Computed values

## oxygen-vacancy–hydrogen complex near the amorphous SiO₂/amorphous InGaZnO₄ interface (model no. 2), 2.1 Å deep in a-InGaZnO₄, measured from interface 2
r²SCAN results
remark: one site in one model; a lower structure may be missing; the passivant doesn't stay bonded at the defect; its depth differs with its charge; not checked against measurements
binding energy (positive if bound) relative to interstitial H 5.0 Å into the amorphous InGaZnO4 (Fermi level at the VBM of amorphous InGaZnO4): -0.12 eV
binding energy (positive if bound) relative to interstitial H 5.0 Å into the amorphous InGaZnO4 (Fermi level at mid-gap of amorphous InGaZnO4): -0.12 eV
binding energy (positive if bound) relative to interstitial H 5.0 Å into the amorphous InGaZnO4 (Fermi level at the CBM of amorphous InGaZnO4): -0.12 eV